Computed values

GeNTe (C2/m) by r²SCAN+rVV10 → shear modulus 11.7 GPa, elastic modulus (E) 28.5 GPa, Poisson coefficient 0.22, mass density 4.38 g/cm^3, hydrostatic bulk modulus 11.6 GPa, Ranganathan–Ostoja-Starzewski anisotropy index 24